{"formula": "MgBeSe2", "sg": "P3m1", "xc": "PBEsol", "theoretical density [g/cc]": 3.723, "avg. NN distance rNN [Å]": 2.312, "cell length a [Å]": 3.879, "c [Å]": 6.546, "average distance from the Be site to its 4 nearest neighbors [Å]": 2.308}
{"formula": "Gd2Ag2In", "sg": "P4/mbm, #127", "xc": "PBEsol", "theoretical density [g/cc]": 9.075, "avg. NN distance rNN [Å]": 2.901, "cell length a [Å]": 7.782, "c [Å]": 3.898, "average distance from the Ag site to its 9 nearest neighbors [Å]": 3.005}
{"formula": "LaTiSbO6", "sg": "P312, #149", "xc": "r2SCAN", "theoretical density [g/cc]": 5.476, "avg. NN distance rNN [Å]": 2.028, "cell length a [Å]": 5.230, "c [Å]": 5.179, "average distance from the Ti site to its 6 nearest neighbors [Å]": 1.972}
{"formula": "Li2CdSiS2Se2", "sg": "Fmm2, #42", "xc": "PBEsol", "theoretical density [g/cc]": 3.591, "avg. NN distance rNN [Å]": 2.295, "cell length a [Å]": 7.785, "length of lattice vector b [Å]": 7.984, "average distance from the Li site to its 4 nearest neighbors [Å]": 2.447}
{"formula": "Cu2CdGeSeS3", "sg": "P1, #1", "case": "P1 ordering, 50% unlike pairs", "xc": "HSE06", "theoretical density [g/cc]": 4.844, "avg. NN distance rNN [Å]": 2.313, "cell length a [Å]": 6.682, "length of lattice vector b [Å]": 6.701, "c [Å]": 7.869}
{"formula": "TaSi6CGe6", "sg": "R3m, #160", "xc": "r2SCAN", "theoretical density [g/cc]": 4.725, "avg. NN distance rNN [Å]": 2.304, "cell length a [Å]": 3.854, "c [Å]": 65.35, "first-shell ⟨d⟩ at the Ta site [Å]": 1.975}
{"formula": "Cd3HgS2Se2", "sg": "R-3m, #166", "xc": "PBEsol", "theoretical density [g/cc]": 7.423, "avg. NN distance rNN [Å]": 2.757, "cell length a [Å]": 3.901, "c [Å]": 38.70, "average distance from the Hg site to its 6 nearest neighbors [Å]": 2.830}
{"formula": "Mo2HfVN4", "sg": "R3m, #160", "xc": "PBEsol", "theoretical density [g/cc]": 9.846, "avg. NN distance rNN [Å]": 2.091, "cell length a [Å]": 3.092, "c [Å]": 29.16, "average distance from the Mo site to its 6 nearest neighbors [Å]": 2.188}
{"formula": "SrMgSb", "sg": "I4/mmm, #139", "xc": "PBEsol", "theoretical density [g/cc]": 4.484, "avg. NN distance rNN [Å]": 3.167, "cell length a [Å]": 4.562, "c [Å]": 16.63, "average distance from the Sr site to its 9 nearest neighbors [Å]": 3.451}
{"formula": "W4IrPtNi2Al8", "sg": "Fmm2, #42", "xc": "r2SCAN", "theoretical density [g/cc]": 10.62, "avg. NN distance rNN [Å]": 2.559, "cell length a [Å]": 5.526, "length of lattice vector b [Å]": 8.839, "c [Å]": 18.64, "first-shell ⟨d⟩ at the W site [Å]": 2.849}
{"formula": "Ti4RuFe3", "sg": "I4/mmm, #139", "case": "I4/mmm ordering, 42% unlike pairs", "xc": "r2SCAN", "theoretical density [g/cc]": 7.237, "avg. NN distance rNN [Å]": 2.571, "cell length a [Å]": 4.209, "c [Å]": 23.84}
{"formula": "In3GaAl3Sb7", "sg": "R3m, #160", "xc": "HSE06", "theoretical density [g/cc]": 5.048, "avg. NN distance rNN [Å]": 2.707, "cell length a [Å]": 4.473, "c [Å]": 76.74, "average distance from the Sb site to its 4 nearest neighbors [Å]": 2.741}
{"formula": "CrV3", "sg": "P4/nmm", "xc": "PBEsol", "theoretical density [g/cc]": 6.837, "avg. NN distance rNN [Å]": 2.518, "cell length a [Å]": 2.909, "c [Å]": 11.76, "average distance from the Cr site to its 13 nearest neighbors [Å]": 2.643}
{"formula": "SrCo2B2", "sg": "Fddd, #70", "xc": "r2SCAN", "theoretical density [g/cc]": 5.887, "avg. NN distance rNN [Å]": 2.168, "cell length a [Å]": 5.727, "length of lattice vector b [Å]": 8.872, "c [Å]": 10.09, "average distance from the Co site to its 4 nearest neighbors [Å]": 2.000}
{"formula": "LaSb", "sg": "P63/mmc", "xc": "PBEsol", "theoretical density [g/cc]": 6.216, "avg. NN distance rNN [Å]": 3.270, "cell length a [Å]": 4.499, "c [Å]": 7.945, "minimum nearest-neighbour distance for La [Å]": 3.270}
{"formula": "FeIrZn4", "sg": "C2/m", "xc": "PBEsol", "theoretical density [g/cc]": 10.81, "avg. NN distance rNN [Å]": 2.473, "cell length a [Å]": 8.902, "length of lattice vector b [Å]": 4.154, "c [Å]": 5.207, "cell angle beta (conventional cell) [°]": 125.6}
{"formula": "CoRu8", "sg": "I4/mmm, #139", "xc": "r2SCAN", "theoretical density [g/cc]": 12.13, "avg. NN distance rNN [Å]": 2.632, "cell length a [Å]": 7.957, "c [Å]": 3.750, "average distance from the Co site to its 12 nearest neighbors [Å]": 2.639}
{"formula": "Ti2SiWC4", "sg": "P3m1, #156", "xc": "r2SCAN", "theoretical density [g/cc]": 5.994, "avg. NN distance rNN [Å]": 1.972, "cell length a [Å]": 3.233, "c [Å]": 10.89, "average distance from the W site to its 4 nearest neighbors [Å]": 2.011}
{"formula": "CsGeBi", "sg": "P63mc, #186", "xc": "r2SCAN", "theoretical density [g/cc]": 5.907, "avg. NN distance rNN [Å]": 3.137, "cell length a [Å]": 4.364, "c [Å]": 14.13, "average distance from the Cs site to its 13 nearest neighbors [Å]": 4.088}
{"formula": "CsLaZnF6", "sg": "P312, #149", "xc": "PBEsol", "theoretical density [g/cc]": 3.932, "avg. NN distance rNN [Å]": 2.188, "cell length a [Å]": 5.922, "c [Å]": 6.273, "average distance from the La site to its 6 nearest neighbors [Å]": 2.321}
{"formula": "Ni3AuSn2", "sg": "P63/mmc, #194", "xc": "r2SCAN", "theoretical density [g/cc]": 10.24, "avg. NN distance rNN [Å]": 2.582, "cell length a [Å]": 5.101, "c [Å]": 8.789}
{"formula": "Mg3S2Se", "sg": "Cm, #8", "xc": "HSE06", "theoretical density [g/cc]": 2.512, "avg. NN distance rNN [Å]": 2.467, "cell length a [Å]": 7.042, "length of lattice vector b [Å]": 12.20, "c [Å]": 7.046, "cell angle beta (conventional cell) [°]": 109.4}
{"formula": "HfNb2Mo", "sg": "Immm, #71", "xc": "r2SCAN", "theoretical density [g/cc]": 10.51, "avg. NN distance rNN [Å]": 2.767, "cell length a [Å]": 3.287, "length of lattice vector b [Å]": 4.713, "c [Å]": 9.385, "average distance from the Hf site to its 14 nearest neighbors [Å]": 3.066}
{"formula": "Ga3In4As4Sb3", "sg": "R3m, #160", "xc": "r2SCAN", "theoretical density [g/cc]": 5.519, "avg. NN distance rNN [Å]": 2.567, "cell length a [Å]": 4.329, "c [Å]": 74.17, "average distance from the In site to its 4 nearest neighbors [Å]": 2.685}
{"formula": "Ba2SnAs2", "sg": "Immm", "xc": "r2SCAN", "theoretical density [g/cc]": 5.833, "avg. NN distance rNN [Å]": 3.022, "cell length a [Å]": 4.730, "length of lattice vector b [Å]": 6.582, "c [Å]": 9.936, "average distance from the As site to its 9 nearest neighbors [Å]": 3.272}
{"formula": "Ir5Pd", "sg": "Pm, #6", "case": "at a pressure of 4 GPa", "xc": "PBEsol", "theoretical density [g/cc]": 21.05, "avg. NN distance rNN [Å]": 2.680, "average distance from the Pd site to its 12 nearest neighbors [Å]": 2.715}
{"formula": "PtAu4Li4", "sg": "I4/mmm, #139", "xc": "r2SCAN", "theoretical density [g/cc]": 12.18, "avg. NN distance rNN [Å]": 2.699, "cell length a [Å]": 8.368, "c [Å]": 3.934, "average distance from the Li site to its 12 nearest neighbors [Å]": 2.773}
{"formula": "BaTiS3", "sg": "Pm-3m, #221", "xc": "r2SCAN", "theoretical density [g/cc]": 4.173, "avg. NN distance rNN [Å]": 2.609, "cell length a [Å]": 4.820, "average distance from the S site to its 2 nearest neighbors [Å]": 2.410}
{"formula": "W5Mn3", "sg": "I4/mmm, #139", "xc": "PBEsol", "remark": "doubtful", "theoretical density [g/cc]": 16.28, "avg. NN distance rNN [Å]": 2.599, "cell length a [Å]": 4.284, "c [Å]": 12.05, "average distance from the W site to its 8 nearest neighbors [Å]": 2.624}
{"formula": "TaCo2", "sg": "Cmmm", "xc": "r2SCAN", "theoretical density [g/cc]": 13.30, "avg. NN distance rNN [Å]": 2.517, "cell length a [Å]": 3.660, "length of lattice vector b [Å]": 11.41, "c [Å]": 3.575, "average distance from the Co site to its 12 nearest neighbors [Å]": 2.591, "measured": "TaCo2 (α, MgZn2 type, P63/mmc): density = 12.73 g/cm³ (X-ray density, X-ray diffraction)"}
{"formula": "Co2Mg3", "sg": "P-3m1", "xc": "PBEsol", "theoretical density [g/cc]": 3.782, "avg. NN distance rNN [Å]": 2.459, "cell length a [Å]": 4.297, "c [Å]": 5.239, "first-shell ⟨d⟩ at the Mg site [Å]": 2.811}
{"formula": "Au2ZnIn3", "sg": "Pn-3m", "xc": "r2SCAN", "theoretical density [g/cc]": 10.00, "avg. NN distance rNN [Å]": 2.788, "cell length a [Å]": 6.438, "average distance from the In site to its 4 nearest neighbors [Å]": 2.788}